Computed values

formula & space group & system & functional & calculated E$_g$ (direct) [eV] & expt. \\
\hline
Li$_2$BaSiSTeSe$_2$ & Cm & - & HSEsol & 2.414 & - \\
SrCu$_2$O$_2$ & I4$_1$/amd & under biaxial strain of +3% in the (100) plane & mBJ & 1.962 & unstrained SrCu2O2 (I41/amd): band gap = 3.3 eV (298 K) \\